According to revPBE, trigonal Al1 Ga1 Sb2 [#156] has a formation enthalpy of -0.19 eV/atom.
At the PBE level, monoclinic Cs1 H4 Li1 O5 S1 [#8] shows a shortest Li–neighbor distance in the first coordination shell of 1.953 angstrom and a distance from lithium to the furthest atom in its first coordination sphere of 1.996 angstrom.
According to SCAN, hexagonal Ga2 N1 P1 [#187] (on the lattice of Al2NP) (remark: doubtful) has a near-Fermi-level density of states (DOS, window half-width ≈ 0.2 eV) of 0.033 states/eV per atom.
At the rVV10 level, orthorhombic Mo1 P2 V1 [#44] shows a cell volume per atom of 14.3 Å3/atom.
According to PBE, tetragonal Ag2 Cr1 Ti2 [#139] (at 7.5 GPa) has a near-Fermi-level density of states (DOS, window half-width ≈ 0.2 eV) of 0.750 states/eV per atom, a spin polarisation near the Fermi level of 15.37 % and a maximum spin magnetic moment on a single atom of 3.476 μ_B.
At the PBE level, cubic Ag1 Ca2 O6 Os1 [#225] shows a formation enthalpy of -1.40 eV/atom.
According to SevenNet-l3i5 (machine-learned potential), monoclinic Au1 Ni1 [#12] (-3% biaxial strain in the (100) plane, other dimensions held) has a strain energy Es of 34.64 meV/atom and a mean biaxial stress (tension positive) of -13.74 GPa.
At the PBEsol level, tetragonal Cs1 N2 Na1 Sn1 [#115] (remark: doubtful) shows a near-Fermi-level density of states (DOS, window half-width ≈ 0.2 eV) of 0.061 states/eV per atom.
According to PET-OMat-S (machine-learned potential), tetragonal Ca4 O5 Zn1 [#139] (-0.8% uniaxial strain along [001]) has a strain energy Es of 0.487 meV/atom and a σ (uniaxial, tension positive) of -1.452 GPa.
At the PET-MAD-S 1.6 (machine-learned potential) level, tetragonal C2 Cr2 Ti1 W1 [#99] (+1.5% uniaxial strain along [110], other dimensions held) shows a strain energy Es of 3.707 meV/atom and a σ (uniaxial, tension positive) of 7.254 GPa.
According to PBE0, CsFeS2 [Immm] has a theoretical direct band gap of 3.582 eV and a maximum spin magnetic moment on a single atom of 3.571 μ_B.
At the SCAN level, monoclinic Al4 As3 P1 [#9] (remark: doubtful: it includes the strain energy of another functional's geometry) shows a total energy minus that of the Cm configuration in which 42% of pairs are unlike of -0.047 meV/atom.